Simulation summary

formula; symmetry; system; method; result
Fe3GeS4O; P-6m2; +2.4% biaxial strain in the (0001) plane; PBEsol; "density of states within about 0.2 eV of the Fermi level 1.000 states/eV per atom; spin polarisation near the Fermi level -59.69 %; largest spin moment on one atom 3.248 μB"
MnNi2Zn intermetallic; Pmmm; shear strain of +3% between the [010] and [100] directions; WC; "density of states within about 0.2 eV of the Fermi level 0.449 states/eV per atom; mean Fermi velocity 4.435 10⁵ m/s; spin polarisation near the Fermi level 4.63 %; largest spin moment on one atom 3.330 μB"
Fe8CN; Fm-3m; -; PBE; "density of states within about 0.2 eV of the Fermi level 1.236 states/eV per atom; spin polarisation near the Fermi level -30.79 %; largest spin moment on one atom 3.027 μB"
Co7Ni intermetallic; Pmm2; +0.75% isotropic strain within the (001) plane; r2SCAN; "density of states within about 0.2 eV of the Fermi level 0.800 states/eV per atom; spin polarisation near the Fermi level -70.20 %; largest spin moment on one atom 1.846 μB; energy relative to the unstrained cell 1.248 meV/atom; mean in-plane stress, positive in tension 2.491 GPa"
PbSn intermetallic; P4/mmm; -; r2SCAN+rVV10; "density of states within about 0.2 eV of the Fermi level 0.559 states/eV per atom; mean Fermi velocity 12.50 10⁵ m/s"
cadmium copper oxide CdCuO2; R3m; uniaxial [0001] strain of +1%; WC; "density of states within about 0.2 eV of the Fermi level 0.743 states/eV per atom; mean Fermi velocity 2.084 10⁵ m/s; largest spin moment on one atom 0.000 μB; energy relative to the unstrained cell 0.366 meV/atom; uniaxial stress, positive in tension 1.096 GPa"
MoAsF; P-6m2; -; PBE+D3(BJ); "density of states within about 0.2 eV of the Fermi level 0.748 states/eV per atom; spin polarisation near the Fermi level 40.88 %; largest spin moment on one atom 0.524 μB"
HfZrNi6B; P4mm; on the lattice of HfZrIr6B; PBE; density of states within about 0.2 eV of the Fermi level 0.997 states/eV per atom
Fe7Ni intermetallic; C2/m; -2% isotropic strain within the (001) plane; LDA; "density of states within about 0.2 eV of the Fermi level 1.216 states/eV per atom; spin polarisation near the Fermi level 7.60 %; largest spin moment on one atom 1.895 μB; energy relative to the unstrained cell 13.81 meV/atom; mean in-plane stress, positive in tension -10.72 GPa"
Ti2CN; P-3m1; under uniaxial strain of +2.25% in the [0001] direction, other dimensions fixed; PBEsol; "density of states within about 0.2 eV of the Fermi level 0.416 states/eV per atom; mean Fermi velocity 3.730 10⁵ m/s"
titanium tin tantalum selenide TiSnTaSe6; -; nanosheet, lattice fixed to that of TiSnTaS6; LDA; density of states within about 0.2 eV of the Fermi level 0.274 states/eV per atom
FePtNi intermetallic; P3m1; -2% isotropic strain within the (0001) plane; LDA; "density of states within about 0.2 eV of the Fermi level 0.882 states/eV per atom; mean Fermi velocity 3.887 10⁵ m/s; spin polarisation near the Fermi level -45.81 %; largest spin moment on one atom 2.616 μB"